DFT results

According to MS0, the In<sub>Pd</sub> defect in RhPd<sub>3</sub>As<sub>8</sub> in R-3 (1 in 6) (remark: doubtful: it includes the strain energy of another functional's geometry) has an energy of substitution of 1.85 eV. According to DFT-HSE06, the Li<sub>Na</sub> defect in NaO<sub>3</sub>Cl in P2<sub>1</sub>3 (1 in 8) (remark: doubtful: it includes the strain energy of another functional's geometry) has an energy of substitution of 0.13 eV. According to r²SCAN+D3(BJ), the Ga<sub>Zn</sub> defect (site 1 of 2) in CdZn<sub>2</sub>S<sub>3</sub> in R3m (1 in 8) has an energy of substitution of 1.66 eV. At the PET-MAD-S 1.6 (machine-learned potential) level, the Zr<sub>Ta</sub> defect (16-fold site) in Ta (tantalum metal) in P6<sub>3</sub>/mmc (1 in 36) shows an energy of substitution of -0.36 eV. At the MS-B86bl level, the Cl<sub>S</sub> defect (site 5 of 8) in CdHg<sub>2</sub>Zn<sub>5</sub>S<sub>8</sub> in P3m1 (1 in 24) (remark: doubtful: it includes the strain energy of another functional's geometry) shows an energy of substitution of 0.97 eV. At the DFT-HSE06 level, the Hf<sub>Mo</sub> defect (site 3 of 4) in W<sub>2</sub>Mo<sub>7</sub>Pt<sub>3</sub> in Pm (1 in 14) shows an energy of substitution of -0.55 eV. At the r²SCAN+rVV10 level, vanadium on the Os site in OsCl<sub>4</sub> (osmium tetrachloride) in Cmmm (1 in 6) shows an energy of substitution of -3.89 eV. According to DFT-PBEsol, the Ti<sub>Ru</sub> defect in Ru<sub>2</sub>Al<sub>3</sub> in I4/mmm (1 in 10) has an energy of substitution of 0.95 eV. At the DFT (LDA) level, W substituting for Cr in CrAl3 in I4/mmm (1 in 8) (remark: doubtful: it includes the strain energy of another functional's geometry) shows an energy of substitution of -0.14 eV. According to rVV10, In substituting for Se (site 2 of 3) in HfSe3 in P21/m (1 in 24) (remark: doubtful) has an energy of substitution of 0.05 eV. At the r²SCAN+SOC level, the Sn<sub>Ti</sub> defect (next to 2 C and 4 N) in TiHfCN in Pmm2 (1 in 8) (remark: doubtful: it includes the strain energy of another functional's geometry) shows an energy of substitution of 5.93 eV. According to DFT-r2SCAN, the Na<sub>Hf</sub> defect in Hf<sub>2</sub>Ge in I4/mcm (1 in 16) has an energy of substitution of 3.32 eV. At the MS-PBEl level, the Mo<sub>Nb</sub> defect (site 3 of 3) in Nb<sub>5</sub>V in C2/m (1 in 20) (remark: doubtful: it includes the strain energy of another functional's geometry) shows an energy of substitution of -0.28 eV. At the DFT-HSE06 level, the Se<sub>S</sub> defect (site 1 of 3) in Ag<sub>3</sub>AsS<sub>4</sub> (silver thioarsenate) in Pmn2<sub>1</sub> (1 in 16) shows an energy of substitution of 0.08 eV. At the DFT-HSE06 level, the Ca<sub>La</sub> defect in La<sub>2</sub>BiO<sub>2</sub> in I4/mmm (1 in 10) shows an energy of substitution of 1.48 eV. According to DFT-r2SCAN, the Sn<sub>Ta</sub> defect in TaRh in P4/nmm (1 in 16) has an energy of substitution of 0.98 eV.